| Crystal | Space group | Case | Theory | Result |
|---|---|---|---|---|
| Mn₄GaAlC₂ | P6̄m2 | - | MACE-MPA-0 (machine-learned potential) | average volume per atom 11 Å³/atom |
| NaLiTaNbO6 | R3 | - | DFT-PBEsol | electron band mass 1.04 m0 |
| NbTi3O8 | C222 | +1% biaxial strain in the (001) plane | MACE-MPA-0 (machine-learned potential) | ΔE vs. the undeformed cell 1.372 meV per atom; average in-plane normal stress (+ tensile, − compressive) 1.775 GPa |
| HfCoNiSi₂ | I4̄m2 | under uniaxial strain of +3% in the [001] direction | DFT-r2SCAN | density of states within about 0.2 eV of the Fermi energy 0.437 states/eV per atom; spin polarization near E_F 2.63 %; maximum site-projected spin moment 0.865 Bohr magnetons |
| HfZrMo₂N₄ | P6̄m2 | +2% isotropic strain within the (0001) plane | PET-OMat-S (machine-learned potential) | ΔE vs. the undeformed cell 14.93 meV per atom; average in-plane normal stress (+ tensile, − compressive) 10.50 GPa |
| CaCdAsI | Pmm2 | - | MACE-MPA-0 (machine-learned potential) | bulk modulus 24 GPa |
| beta-Sn3N4 | P63/m | - | r²SCAN+D3(BJ) | lowest ω_opt(Γ) (< 0 if imaginary) 62.62 cm-1 |
| MgSnN₂ | P3m1 | - | MACE-MPA-0 (machine-learned potential) | enthalpy of formation -0.3 eV per atom |